DFT results

GeSi3 [P-4m2], K on Si's site, an ordered alloy, on the 2g site with 2 Si + 2 Ge neighbours at a mean 2.38 Å / DD-RSH-CAM (remark: this charge state isn't settled) / distance between K and its nearest neighbor Si in the +2 charge state: 2.93 Å / K displacement from the ideal lattice site, charge state +2: 0.74 Å
low-density non-crystalline InGaZnO4 (mass density 4.75 g/cm³), O atom (neighbours Ga at 1.87 Å (which has 4 O), Ga at 1.88 Å (4 O), Zn at 1.91 Å (4 O)), pristine, quenched model 5 / LAK ΔSCF on r2SCAN geometries (remark: not checked against measurements; a learned potential made the glass) / core-electron binding energy shift ΔCEBE of O 1s from the O mean in the defect-free film: 0.84 eV
Si(111), with one H on each top Si atom, etch step (*Si)SiCl3 → *SiCl + SiCl2(g) (SiCl2 leaving; once the site has reacted with 2 HCl), 1.15 nm² cell / HSE06-D3(BJ)//r2SCAN+rVV10 (remark: not checked against measurements) / ΔE to the adsorbed final state, prior to desorption: 1.45 eV
WSi2 [I4/mmm], randomly placed W vacancies, 5.8 per 100 lattice sites, or 17% of the W sites / LDA on PBEsol geometries / density of states at the Fermi level: 0.14 states/(eV atom)
β-Si3N4 (0001) with surface densities of 6.0 nm⁻² for NH2 and 6.0 nm⁻² for NH, N atom (in BCl2H5HfN3; bonded to 2 H and Hf) of the adsorbed product of the step Hf-N-H* + BCl3 → Hf-N-BCl2* + HCl (earlier: HfCl4 binds at N-H and loses Cl as HCl, then NH3 replaces the grafted group's Cl with NH2, releasing HCl (three times)), adsorption density 0.67 nm⁻² / r2SCAN+rVV10 (remark: the product may have lower forms) / shortest N–H bond length: 1.01 Å / d_max(N–H): 1.02 Å / interatomic distance between bonded N and Hf atoms: 2.13 Å / height above the topmost non-hydrogen atom of the adsorbate-free surface: 2.0 Å
gas-phase dissociative electron attachment e⁻ + Si(allyl)Me3 → Si(allyl)Me2 + CH3⁻ / CCSD(T)//ωB97X-D3(BJ) (remark: not checked against measurements) / thermodynamic energy threshold E_thr at 0 K: 3.84 eV
amorphous oxide of In and Ga in the atomic ratio 1:1, O atom (bonded to 1 In and 2 Ga; 3.05 Å from the defect) (the lower in coupling of 2 such) at an O vacancy (charge +2; the missing O was bonded to 1 In and 2 Ga; nearest metals In at 2.1 Å, Ga at 2.2 Å, Ga at 2.3 Å, Ga at 2.7 Å and Ga at 3.2 Å) / LAK on r2SCAN geometries (remark: such values missed their lab check; a learned potential made the glass; includes a lasting rearrangement of the glass) / C_Q(¹⁷O): 4.41 MHz
NO* -> N* + O* on N/Ti-terminated TiN (100) / harmonic transition-state theory on rev-vdW-DF2 (remark: this method missed its lab check on barriers) / log10 of the forward rate constant in s⁻¹ at 200 °C: 3.7 / log10 of the forward rate constant in s⁻¹ at 300 °C: 5.3 / log10 of the forward rate constant in s⁻¹ at 400 °C: 6.4 / base-10 logarithm of the per-site reverse rate constant in s⁻¹ at 300 °C and unit coverages: -4.2
α-cristobalite SiO2(101) with 4.9 ≡Si-OH per nm² (one OH per surface Si bearing it), etch step (*CH2)2(*O)SiF + CH3F(g) → (*CH2)(*O)SiF2 + *CH2(CH3) (CH3F breaking the Si-C back bond; CH2 in place of two of the site's O neighbours), in-plane supercell area: 1.63 nm2 / ωB97M-V//r2SCAN+rVV10 with a CCSD(T) cluster correction (remark: not checked against measurements) / adsorption energy E_ads prior to reaction, with negative values for exothermic adsorption: -0.43 eV / product energy with respect to the separated reactants: 1.16 eV
bare Ir(111) slab, C atom (bonded to 3 H and C) of intact adsorbed BuSH, adsorption density 0.98 nm⁻² / r2SCAN ΔSCF on r2SCAN+rVV10 geometries (remark: its lab check passed, but had no case like this) / carbon 1s electron binding energy below the Fermi level after calibration against a single experimental peak: 284.22 eV
hydroxylated (0001) surface of α-Al2O3 with a bridging OH density of 15.3 nm⁻², reaction (O)2Al(OiPr)* + H2O → (O)2Al(OH)* + iPrOH (co-reactant's ligand exchange; following O-H* + AlMe2(OiPr) → O-AlMe(OiPr)* + CH4 and then O-H* + O-AlMe(OiPr)* → (O)2Al(OiPr)* + CH4; the grafted Al is bonded to one Al, two O and one OH of the surface), 1.37 nm² simulation cell / rev-vdW-DF2//r2SCAN+rVV10 (remark: r2SCAN+rVV10 missed its lab check on barriers) / Ea (relative to the adsorbed state): 0.58 eV / saddle-point energy relative to the separated reactants: -0.13 eV / barrier for the back reaction of the adsorbed products: 0.34 eV / max(Ej − Ei) over all states i and later states j of the reaction path, including the desorbed state: 0.84 eV
wurtzite AlN with B on 25% of the cation sites, with the dopants filling whole columns along c, stress-free, Al36B12N48 cell / LDA / c-axis longitudinal speed of sound under open-circuit conditions: 10.99 km/s
single Ir atom on freestanding 1T-HfSe2 monolayer with two Se vacancies at nearest sites on opposite faces / HSE06+rVV10 on r2SCAN+rVV10 geometries (remark: the same calculation in r2SCAN+rVV10 missed its lab check; the empty opening is metastable) / depth of the deepest binding site below the free-atom energy (positive if bound): 8.37 eV / transition-state energy for penetration relative to the free atom: -6.79 eV / energy relative to an adatom on the pristine sheet at its deepest site: -3.59 eV / energy at the top of the pass-through path measured from the adatom state on the pristine monolayer: -2.01 eV
decomposition of chemisorbed or physisorbed AlF2I to surface-bound AlFI and F on Al/Ni-terminated NiAl(110) / harmonic transition-state theory on rev-vdW-DF2 (remark: this method missed its lab check on barriers; a bond is so stretched that an adsorbate may be little more than its pieces) / log10 of the forward rate constant in s⁻¹ at 200 °C: 4.3 / log10 of the forward rate constant in s⁻¹ at 300 °C: 5.7 / log10 of the forward rate constant in s⁻¹ at 400 °C: 6.7
aqueous-phase [Ru(C6H8N3O2)(H2O)3]2+, octahedral, doublet, ligand bound by 1 amine N, 1 carboxyl O and 1 ring N, protonated at ring N; ligand, in any protonation state: L-histidinate / B3LYP-D4/C-PCM with no outer waters / O–H bond length for the most positively charged H: 0.973 Å / ZPVE: 607.1 kJ/mol / ligancy of Ru: 6
tetragonal (P42/nmc) ZrO2 with Al on 6.25% of the cation sites and compensating vacancies on 1.56% of the O sites, clamped to the polar phase's (111) plane at +1% biaxial strain, in its own lowest orientation, one quasi-random Zr30Al2O63 cell / PBEsol (remark: not checked against measurements) / calculated band gap Eg (counting any defect levels): 3.9 eV